compound & symmetry & theory & result \\
\hline
InPuSn2Br8 & P-1, triclinic & r²SCAN+U & formation energy from the elements -1.2 eV per atom \\
Nb14MoRu & Cmmm & DFT (r2SCAN) & average Bader charge of Nb 0.15 e; average Bader charge of Mo -0.65 e; average Bader charge of Ru -1.45 e \\
K4UNb3O12 & Im-3m, cubic & r²SCAN+U shifted to the HSE06 gap & refractive index extrapolated to infinite wavelength 2.17; ion-clamped dielectric constant 4.71; n(589 nm) 2.25; direct absorption onset at α = 1 μm⁻¹ 3.89 eV; calculated absorption edge offset above E_g 1.20 eV; direct absorption onset at α = 10 μm⁻¹ 4.45 eV \\
Y2Fe2Ni15 & R-3m, rhombohedral & DFT (r2SCAN) & principal component of the electric field gradient at the yttrium site 4.14 ×10²¹ V/m²; asymmetry parameter of the electric field gradient at Y 0.00; principal component of the electric field gradient at the iron site -0.80 ×10²¹ V/m²; asymmetry parameter of the electric field gradient at Fe 0.00 \\
FrAgNpSe3 & Cmcm & r²SCAN+rVV10 & electron density-of-states effective mass 7.5 m_0; N_c at room temperature 5.2e+20 cm⁻³; energy separation to the next conduction band of the same spin 0.00 eV; hole effective mass 2.5 m_0; hole DOS effective mass 3.0 m_0; effective density of states at the valence band edge at room temperature 1.3e+20 cm⁻³ \\
CaInNbO5 & C2/c, monoclinic & DFT (r2SCAN) & volumetric mass density 4.52 g/cc \\
Co2Ni6Ir & C2/m, monoclinic & DFT (r2SCAN) & volume 11 Å^3/atom \\
Eu4As2O & I4/mmm, tetragonal & r²SCAN+rVV10 & volume-normalized absorption cross section of a small nanosphere in water (400–700 nm) 9.1 μm²/μm³; volume-normalized absorption cross section of a small nanosphere in water (700–1350 nm) 8.7 μm²/μm³ \\
Ta2CuAu & P4mm, tetragonal & DFT (r2SCAN) & Drude plasma energy ħΩ_p 6.21 eV; r.m.s. Fermi speed 6.08 ×10⁵ m/s; resistivity–mean free path product (ρλ) 8.51 ×10⁻¹⁶ Ω m²; min. plasma freq. 4.99 eV; ħω_p (max) 6.73 eV; product of bulk resistivity and mean free path (ρ_0λ) along the optimal axis 6.93 ×10⁻¹⁶ Ω m² \\
HoFe4Al8 & I4/mmm, tetragonal & DFT (r2SCAN) & mean Ho Bader volume 15.8 Å3; mean Fe Bader volume 20.3 Å3; mean Al Bader volume 11.5 Å3 \\
Cs3La2US6 & C2/m, monoclinic & r²SCAN+rVV10 & hole effective mass at 4 degrees from the crystallographic a direction 17 m_0; hole effective mass along the b axis 41 m_0 \\
C12H12Eu2O16 & P-1, triclinic & r²SCAN+rVV10 & hole DOS effective mass 9.7 m_0; effective density of states at the valence band edge at room temperature 7.6e+20 cm⁻³; spacing between the uppermost valence band and the next one of like spin 0.00 eV; energy offset to the valence-band maximum of the other spin channel 0.09 eV \\
LiPbPO4 & Pna21, orthorhombic & DFT (r2SCAN) & bulk modulus B_0 50 GPa \\
SrSc5Al3 & P63/mcm, hexagonal & DFT (r2SCAN) & G 43.2 GPa; Young's modulus (Y) 104 GPa; Poisson's ratio ν 0.21; volumetric mass density 3.14 g/cc; bulk modulus B 58.9 GPa; universal anisotropy index A^U 0.05 \\
La2Zn3In2 & C2/m, monoclinic & DFT (r2SCAN) & principal component of the electric field gradient at the lanthanum site 3.82 ×10²¹ V/m²; asymmetry parameter of the electric field gradient at La 0.68; magnitude of e²qQ/h at the La site 19.0 MHz; highest La NQR frequency 3.88 MHz; principal component of the electric field gradient at the indium site -14.6 ×10²¹ V/m²; asymmetry parameter of the electric field gradient at In 0.52 \\
BaMgIn2Ga & I-4m2 & DFT (r2SCAN) & average Bader charge of Ba 1.22 e; average Bader charge of Mg 1.37 e; average Bader charge of In -1.05 e; average Bader charge of Ga -0.49 e \\